When a Hf atom (in C9H17HfN2O3; bonded to 2 N and 3 C, and to 2 O of the surface) of the adsorbed product of the step O-Hf(C5H5)(NMe2)2* + O3 → O-Hf(NMe2)2(C5H5O3)* (earlier: HfCp(NMe2)3 binds at O-H and loses NMe2 as HNMe2) on hydroxylated monoclinic HfO2(-111), with 2.3 terminal OH and 2.3 bridging OH per nm² (coverage 0.76 per nm²) is calculated with PBEsol ΔSCF on r2SCAN+rVV10 geometries (remark: its lab check passed, but had no case like this; the product may have lower forms; less sure for a transition metal in a compound), the Hf 4f7/2 core-level shift with respect to the substrate line is -0.52 eV.